Calculations on Sr$_3$Rh$_2$Sb$_3$ (Cmcm) with r2SCAN+rVV10 yield a modulus of rigidity (G) of 31 GPa and a modulus of elasticity of 79 GPa.
With r²SCAN, we obtain for TaCoNi$_2$ (Amm2) a modulus of rigidity (G) of 110 GPa and a modulus of elasticity of 284 GPa.
Calculations on Ti$_2$Fe$_3$Si (P6$_3$/mmc) with r²SCAN yield a modulus of rigidity (G) of 113 GPa and a modulus of elasticity of 274 GPa.
With r²SCAN, we obtain for ordered Cd$_{0.75}$Zn$_{0.25}$O (Pmn2$_1$) a modulus of rigidity (G) of 21 GPa and a modulus of elasticity of 59 GPa.
Calculations on FeIn11Mo12O48 (Cmmm) with r2SCAN+U yield a modulus of rigidity (G) of 89 GPa and a modulus of elasticity of 234 GPa.
With r2SCAN+U, we obtain for Na$_{32}$Mn$_7$HfO$_{32}$ (P1) a modulus of rigidity (G) of 28 GPa and a modulus of elasticity of 72 GPa.
With r²SCAN, we obtain for YZr$_3$N$_4$ (Pm-3m) a modulus of rigidity (G) of 161 GPa and a modulus of elasticity of 395 GPa.
With r2SCAN+U, we obtain for NaFeF$_3$ (Pnma) a modulus of rigidity (G) of 25 GPa and a modulus of elasticity of 68 GPa.
In experiments on Co (α), the Young's modulus is 210 GPa (298 K). In experiments on Co (ε, hcp, P63/mmc), the shear modulus is 77.3 GPa. Calculations on Co (P4$_1$32) with r²SCAN yield a modulus of rigidity (G) of 74 GPa and a modulus of elasticity of 198 GPa.
With r²SCAN, we obtain for rock-salt PaP a modulus of rigidity (G) of 67 GPa and a modulus of elasticity of 173 GPa.
Calculations on LiZn$_2$GaSe$_4$ (I-42m) with r²SCAN yield a modulus of rigidity (G) of 25 GPa and a modulus of elasticity of 65 GPa.
Calculations on CuMgInTe3 (Cm) with r2SCAN+rVV10 yield a modulus of rigidity (G) of 18 GPa and a modulus of elasticity of 47 GPa.
With r²SCAN, we obtain for ScMn$_2$Pt$_9$ (P4/mmm) a modulus of rigidity (G) of 91 GPa and a modulus of elasticity of 240 GPa.
Calculations on Ba$_2$TeBr$_2$ (P-3m1) with r²SCAN yield a modulus of rigidity (G) of 12 GPa and a modulus of elasticity of 32 GPa.
With r2SCAN+rVV10, we obtain for Sr4CoO6 (R-3c) a modulus of rigidity (G) of 63 GPa and a modulus of elasticity of 158 GPa.
Calculations on stannite Cu$_2$CdSiTe$_4$ with r²SCAN yield a modulus of rigidity (G) of 24 GPa and a modulus of elasticity of 62 GPa.